Simulation summary

Task: estimate the r2SCAN result for orthorhombic TiRhAs [Pnma].
Answer: heat of formation -0.97 eV atom⁻¹